rock-salt MgSe in Fm-3m, +1.5% uniaxial strain along [110] by HSE06@PBE → computed smallest direct gap 3.431 eV; vs expt.: unstrained MgSe (zincblende, F-43m): band gap = 4.0 eV
L12 ZrIr3 in Pm-3m by PET-OMAD-S (machine-learned potential) (remark: without LO-TO splitting) → ω_max(Γ) 209 cm-1